Compound, Case, Theory, Remark, Result
clean β-Si3N4(0001) slab, "O atom (bonded to C; O-C 1.14 Å; one of 2 alike) of intact adsorbed dicobalt hexacarbonyl tert-butylacetylene, θ = 0.67 nm⁻²", r²SCAN ΔSCF on r²SCAN+rVV10 geometries, "not checked against measurements; the surface is metastable, as it has a lower form; partly dissociated, with a bond stretched by over 18%; at best metastable, as a reacted form is lower; a bond of the surface opens", initial-state part of the O 1s shift (relative to O bonded to C in gaseous CCTBA) 0.59 eV
"fluorinated monoclinic HfO2(001), with 7.6 bridging F per nm²", "O atom (bonded to Ru, and to Hf of the surface) of intact adsorbed RuO4, coverage 0.95 per nm²", r²SCAN ΔSCF on r²SCAN+rVV10 geometries, "its lab check passed, but had no case like this; one of several forms of this termination; the surface is metastable, as it has a lower form", initial-state contribution to the substrate-referenced oxygen 1s binding-energy shift 2.33 eV
"In2O3(111) (bixbyite, hydroxylated, bridging OH: 3.4 nm⁻²)", "O atom (in HO2; bonded to H and O, and to In of the surface) of the adsorbed product of the step OH* + H2O2 → OOH* + H2O, θ = 0.56 nm⁻²", r²SCAN ΔSCF on r²SCAN+rVV10 geometries, not checked against measurements; the product may have lower forms, "O 1s CLS, initial-state component, relative to O bonded to H and O in H2O2(g) 0.11 eV"
SiO2/4H-SiC(1-100) stack, O atom (bonded to 1 C at 1.45 Å and 1 Si at 1.64 Å with an angle of 124°; 3.1 Å from the defect's centre; 1.1 Å into the amorphous SiO2 from the interface) at interstitial H (charge 0; spin moment 1 μB; 0.1 Å into the 4H-SiC from the interface) in a stack, PBEsol ΔSCF on HSE06 geometries, atoms' shifts narrowly missed their lab check; one small model of the interface, "O 1s initial-state shift with respect to the average binding energy in the interior of the amorphous SiO2 without the defect 0.47 eV; O 1s binding energy shift arising from final-state effects, relative to the average line inside the amorphous SiO2 in the absence of the defect -0.93 eV"